1. As4Ga3In5P4 (space group Cm), +0.5% biaxial strain in the (010) plane: HSE06 hybrid DFT first-shell Ga bond distance (max.) 2.508 Å, relative change in the (010) interplanar spacing -0.287 %